{"compound": "In₂Ga₃P₂As₃", "space_group": "Imm2, No. 44", "system": "biaxially strained by -1% in the (001) plane", "method": "PET-MAD-S 1.6 (machine-learned potential)", "energy relative to the unstrained cell [meV/atom]": 1.366, "mean in-plane stress, positive in tension [GPa]": -0.956}
{"compound": "ordered MgS₀.₅Se₀.₅", "space_group": "R-3m, No. 166", "system": "-3% (0001) biaxial strain, out-of-plane dimension fixed", "method": "PBEsol", "energy relative to the unstrained cell [meV/atom]": 21.34, "mean in-plane stress, positive in tension [GPa]": -6.034}
{"compound": "ZnS", "space_group": "P63mc", "system": "-0.5% uniaxial strain along [1-100]", "method": "r2SCAN", "energy relative to the unstrained cell [meV/atom]": 0.155, "uniaxial stress, positive in tension [GPa]": -0.512}
{"compound": "half-Heusler TiIrAs", "system": "biaxially strained by -0.5% in the (001) plane", "method": "PET-OMAD-S+D3(BJ) (machine-learned potential)", "energy relative to the unstrained cell [meV/atom]": 0.413, "mean in-plane stress, positive in tension [GPa]": -0.813}
{"compound": "antifluorite Li₂Te", "system": "biaxially strained by -1.5% in the (001) plane", "method": "PBEsol", "energy relative to the unstrained cell [meV/atom]": 1.697, "mean in-plane stress, positive in tension [GPa]": -0.825}
{"compound": "Ge2Si", "space_group": "I41/amd", "system": "+2% biaxial strain in the (110) plane", "method": "MS2", "energy relative to the unstrained cell [meV/atom]": 8.083, "mean in-plane stress, positive in tension [GPa]": 2.917}
{"compound": "ordered GaTe₀.₂₅S₀.₇₅", "space_group": "P3m1, No. 156", "system": "-2.25% (0001) biaxial strain, out-of-plane dimension fixed", "method": "PET-MAD-S 1.6+D3(BJ) (machine-learned potential)", "energy relative to the unstrained cell [meV/atom]": 9.853, "mean in-plane stress, positive in tension [GPa]": -3.162}
{"compound": "4H-SiC", "space_group": "P6₃mc, No. 186", "system": "biaxially strained by -0.5% in the (10-10) plane", "method": "r2SCAN", "energy relative to the unstrained cell [meV/atom]": 0.972, "mean in-plane stress, positive in tension [GPa]": -2.944}